We ran ωB97M-V/SMD//B3LYP-D4 on the second transition state in the aqueous oxidation of the Si-C bond of SiF3-CH3 (a cluster model of a low-k organosilicate) by HO2⁻ (3 further explicit waters, etchant at 1 mol/L, multistep oxidation; at this point: Si-O forms, C-O forms, Si-C breaks, O-O breaks and H transfer) (remark: probably too high, as this functional overestimates saddles with a long O-O bond) and found that its WBI of the Si–C bond to the leaving group is 0.39, its IAO charge on the central Si atom is 2.00 e and its IAO atomic charge on the departing C atom is -0.71 e.
We ran ωB97M-V//r2SCAN+rVV10 on the reaction Al* + 3 F* + TMEDA(g) → Al vacancy + AlF3(TMEDA)(g) (TMEDA = tetramethylethylenediamine) at a top Al atom (originally bonded to 5 F) on (011̄2) surface of α-AlF₃ at its pentacoordinate site (1.92 nm² supercell) (remark: not checked against measurements) and found that its ΔE_overall per atom removed is 3.22 eV.
When one extra H2O molecule (intact or dissociated into two OH groups) in amorphous In-Ga-Zn-O (In:Ga:Zn = 5:1:3) (mean over sites beside voids) is calculated with DD-PBE0 (remark: a learned potential made the glass; not checked against measurements, and a related check on crystals missed), the total energy of the two-hydroxyl configuration minus that of the molecular configuration is -0.91 eV.
We ran HISS on V_O near the a-HfO₂/a-InGa₃Zn₂O₈ interface (1.0 Å into the amorphous HfO2 from interface 1, total charge 0, reaction: the O vacancy + H2 → 2 H on its cations) (remark: one path at one site in one model; the H2 is bound to the site; an end point may not be fully relaxed; more than one step, with one saddle converged; the path dips below its end; not checked against measurements) and found that its Ea,rev is 1.79 eV.